First-principles data

We ran PBEsol on r2SCAN+rVV10 geometries on a free-standing (011) film of 8 cation layers cut from monoclinic (P21/c) HfO2 (2×1 cell, bare) (remark: not checked against measurements) and found that its surface energy per unit area (mean of both faces) is 1.63 J m⁻², its ΔE vs. bulk monoclinic (P21/c) is 475.2 meV per cation and its absolute electrostatic potential energy difference between the vacuum regions on either side of the slab is 0.00 eV.

We ran r2SCAN on r2SCAN+rVV10 geometries on an isolated slab with 8 metal-atom layers built from bulk P21/c Hf0.5Zr0.5O2 in the (001) orientation (plane-by-plane Hf/Zr ordering, uncovered surfaces) (remark: not checked against measurements) and found that its surface energy per unit area (mean of both faces) is 1.67 J m⁻², its ΔE vs. bulk monoclinic (P21/c) is 347.9 meV per cation, its energy of the parent bulk crystal relative to the bulk monoclinic (P21/c) phase is 0.3 meV per cation and its absolute electrostatic potential energy difference between the vacuum regions on either side of the slab is 0.17 eV.

When a free-standing (001) film of 6 cation layers cut from tetragonal (P42/nmc) ZrO2 (indexed on a 3.6 × 3.6 × 5.2 Å cell, with 1 × (O replaced by NH) on each face per 26 Å² cell) is calculated with PBEsol on r2SCAN+rVV10 geometries (remark: not checked against measurements), the surface energy per unit area (mean of both faces, relative to the crystal and free NH3 and H2O at 0 K) is 1.99 J m⁻², the E_rel w.r.t. bulk monoclinic P21/c, NH3(g) and H2O(g) at 0 K is 614.4 meV per cation, the energy of the parent bulk crystal relative to the bulk monoclinic (P21/c) phase is 78.7 meV per cation and the energy of reaction of the bare film with NH3 to release H2O, per O replaced by NH (exothermic if negative) is 1.031 eV.